{"formula": "SnPbI4", "sg": "#166", "case": "Te atom occupying an I lattice site (next to 3 Pb), 25% Te substitution", "xc": "PBE+D3(BJ)", "length of lattice vector a [Å]": 4.373, "c-axis length [Å]": 41.59, "average of the 3 shortest interatomic distances from the doping site [Å]": 3.044, "relative change in mean atomic volume [%]": -6.954}
{"formula": "(11-20)-oriented ordered Ge0.5Sn0.5S0.5Te0.5 surface", "sg": "#160", "case": "4.2 Å thick", "xc": "HSE06@PBE", "calculated lowest direct bandgap [eV]": 1.938}
{"formula": "ordered AlIn0.5Ga0.5O3", "sg": "#164", "xc": "DFT-LDA", "length of lattice vector a [Å]": 3.139, "c-axis length [Å]": 11.73, "density [g/cc]": 5.549, "average distance from each atom to its closest neighbor [Å]": 1.900, "minimum atomic pair distance r_min [Å]": 1.812}
{"formula": "ordered W0.5Mo0.5S2", "sg": "#187", "case": "Bi atom occupying a W lattice site, 1 out of 4", "xc": "r2SCAN+rVV10", "calculated gap between the highest occupied and lowest unoccupied levels [eV]": 0.000}
{"formula": "germanium monophosphide", "sg": "#12", "xc": "PBE+D3", "remark": "doubtful", "CBM effective mass [m0]": 0.24}
{"formula": "copper thiochromite", "sg": "#141", "case": "neutral Cu monovacancy, cell size N_atoms = 28", "xc": "vdW-DF-C09", "DOS within ~0.4 eV of EF [states/eV per atom]": 0.414, "spin polarization near the Fermi level [%]": 76.43, "net magnetic moment of the simulation cell (spin only) [μB]": 19.12, "largest on-site spin moment [μB]": 2.511}
{"formula": "MgVPBr", "sg": "P4/mmm", "case": "neutral P vacancy, 32-atom cell", "xc": "PW91", "net magnetic moment of the simulation cell (spin only) [μB]": 0.001, "largest on-site spin moment [μB]": 2.777}
{"formula": "LaNiSi", "sg": "I41md", "case": "Zn substituting for Ni, under -1.5% of biaxial strain in the (001) plane (on the ordered crystal's own axes), 1 in 10", "xc": "DFT-LDA", "DOS within ~0.4 eV of EF [states/eV per atom]": 0.784}
{"formula": "indium monoantimonide", "sg": "#156", "case": "Ga atom occupying an In lattice site, 1 out of 18", "xc": "DFT (PBE)", "substitutional energy [eV]": 0.0}
{"formula": "(11-20)-oriented R8 germanium surface", "case": "12.3 Å slab, dangling bonds saturated with H", "xc": "DFT (PBE)", "ionisation energy [eV]": 4.2}
{"formula": "AgCu2Al3O6", "sg": "C2/m", "case": "(100) surface, 19.4 Å film", "xc": "PBE+D3", "remark": "doubtful", "ionisation energy [eV]": 5.3}
{"formula": "(11-20)-oriented PdMnTe2 surface", "sg": "#164", "case": "4.1 Å thick", "xc": "PW91", "net magnetic moment μ [μB/atom]": 0.8}
{"formula": "ordered Hf0.5Ti0.5Te2", "case": "neutral Te monovacancy (next to 2 Hf and 1 Ti) in a sheet, 36-atom supercell, referenced to the pure elements", "xc": "r2SCAN+D3(BJ)", "remark": "doubtful: it includes the strain energy of another functional's geometry", "formation energy E_f [eV]": 2.4}
{"formula": "Mg4CdCuO6", "sg": "P2/m", "xc": "HSEsol", "remark": "doubtful", "calculated largest Eg near the Fermi energy [eV]": 2.982}
{"formula": "In2Al3As5", "sg": "R3m", "xc": "DFT (PBEsol)", "length of lattice vector a [Å]": 4.129, "c-axis length [Å]": 50.66}
{"formula": "Mg2AgCuAs2", "sg": "P-4m2", "xc": "SevenNet-0 (machine-learned potential)", "stiffness matrix element C44 [GPa]": 5.03, "Hill-averaged Poisson ratio": 0.427, "polycrystalline longitudinal sound velocity [km/s]": 4.039, "S-wave velocity of the polycrystalline material [km/s]": 1.443, "θD from elastic constants [K]": 185.8}